PET-OMAD-S (machine-learned potential) gives Ta3C2Si in P6_3/mmc an arithmetic mean of the Voigt and Reuss shear moduli of 108.9 GPa, an E_Hill of 283.2 GPa, an elastic tensor component C11 of 335.1 GPa, an elastic tensor component C12 of 144.9 GPa, an elastic tensor component C13 of 213.6 GPa and an elastic tensor component C33 of 329.2 GPa.